Crystal  Space group  System  Theory  Remark  Work function [eV]
Ti₆C₅  -  (110) thin film, ~9 Å thick, outermost Ti replaced by Zr  HSE06 hybrid DFT  -  2.2
cubic PbTe₂  Pa3̄  (001) surface, 3.8 Å slab  r2SCAN+rVV10  doubtful  4.1
hexagonal HfZrPd₄In₂  P6̄m2  (112̄0) surface, 8.9 Å slab  r2SCAN meta-GGA  -  4.3
Ag3Zn3Al  P63/m  (0001) surface, 6.7 Å film  r2SCAN meta-GGA  -  4.6
trigonal ZnIr₂Sn₂  P3̄m1  (101̄1) surface, 12.4 Å slab  r2SCAN meta-GGA  -  4.7
cubic ScIrCoSn  F4̄3m  (110) surface, 4.4 Å slab  DFT (PBEsol)  -  3.9
tetragonal LaGaAl₃  I4mm  (100) surface, 8.5 Å slab  HSE06 hybrid DFT  -  3.8
tetragonal Ti₃MoCu₂  P4/mmm  (101) surface, 11.8 Å slab  r2SCAN meta-GGA  -  4.0
SrCa2Au3  P4/mmm  (101) surface, 6.9 Å film  r2SCAN+SOC  -  3.2
tetragonal CaPd₂In₇  I4/mmm  (100) surface, 9.2 Å slab  HSE06 hybrid DFT  -  4.0
Ca2Pd6Sb  C2/m  (100) surface, 9.5 Å film  DFT-LDA  -  3.9
pyrite LiO₂  -  (001) surface, 12.0 Å slab  r2SCAN meta-GGA  -  5.4
Y₃Pt₂Ni  -  (110) thin film, t_film ≈ 12 Å, surface ∥ parent {110}_cubic, outermost Pt → Co  HSE06 hybrid DFT  -  3.3
tetragonal LaRhGa  P4/nmm  (100) surface, 10.7 Å slab  r2SCAN meta-GGA  -  3.2
tetragonal WCo₂Pt  I4̄m2  (100) surface, 3.7 Å slab  DFT (PBEsol)  -  5.1
orthorhombic VW₂GeSi₅  Fmm2  (010) surface, 13.6 Å slab  r2SCAN meta-GGA  -  4.3
tetragonal ThCuPO  P4/nmm  (101) surface, 10.5 Å slab  DFT (PBEsol)  -  4.0
tetragonal Mg₂ZnN₂  I4/mmm  (100) surface, 4.7 Å slab  HISS  -  3.9
PdAuAgCu  P4mm  (110) surface, 4.0 Å film  DFT (PBEsol)  doubtful  5.0
D019 La₃Al  -  (0001) surface, 5.4 Å slab  r2SCAN meta-GGA  -  3.1
monoclinic Sr₂Au₃Ag  Cm  (010) surface, 7.1 Å slab  r2SCAN+SOC  -  3.5
monoclinic Nb₂V₂C₃  C2/m  (001) surface, 5.0 Å slab  DFT (PBEsol)  -  4.0
EuHg3  -  (0001) film, about 8 Å thick, with La for the outermost Eu  DFT (PBEsol)  -  3.8
orthorhombic Cr₄N  Fdd2  (010) surface, 9.2 Å slab  HISS  -  3.6
rhombohedral Ag₄Sn₂Se₅  R3̄m  (101̄1) surface, 3.6 Å slab  HSE06 hybrid DFT  -  5.7
HfTa4C5  I4/m  (001) surface, 8.9 Å film  DFT (PBEsol)  -  3.6
BaAuGa2  -  (001) film, about 14 Å thick (on the ordered crystal's own axes)  DFT (PBEsol)  -  3.3
hexagonal Ca₆NiAs₂  P6̄2m  (101̄0) surface, 6.8 Å slab  r2SCAN+rVV10  -  2.7
hexagonal ZrAuIn  P6₃/mmc  (112̄0) surface, 9.6 Å slab  OFR2  -  4.2
monoclinic Au₅Zn₂  C2/c  (110) surface, 9.1 Å slab  DFT (PBEsol)  -  4.9
Rh2Pd  P-3m1  (0001) surface, 19.8 Å film  HSE06 hybrid DFT  -  5.1
cubic Mn₂Rh₆B  Fm3̄m  (111) surface, 13.4 Å slab  r2SCAN+rVV10  -  4.8